With r2SCAN, we obtain for Al₂MoTa₂W₃ [Pm] a density of 13.86 g/cm³, a mean distance to the nearest neighbour of 2.583 Å, a lattice constant a of 5.002 Å, a lattice constant b of 5.050 Å, a lattice constant c of 5.044 Å and a β of the conventional cell of 90.07 °.
With r2SCAN, we obtain for MoP₄Ti₄W [P4/m] a density of 7.017 g/cm³, a mean distance to the nearest neighbour of 2.483 Å, a lattice constant a of 6.398 Å, a lattice constant c of 3.440 Å, a mean distance from W to its 4 nearest neighbours of 2.475 Å and a mean distance from Mo to its 4 nearest neighbours of 2.469 Å.